Simulation summary

Formula & Case & Functional & Remark & Infrared band strength per cell for out-of-plane polarisation [km/mol] \\
\hline
H-passivated Si(001)-2×1 & band of the rock of BH2 bonded to Ge and Si (mixed with the bend of SiH bonded to three Si; one mode per cell) at the reacting site after the step BH3(g) + H* → BH2* + H2(g) (at a surface Ge atom next to Si), slab model with a cell area of 2.4 nm² & rev-vdW-DF2 & not checked against measurements; the product may have lower forms & 0.1 \\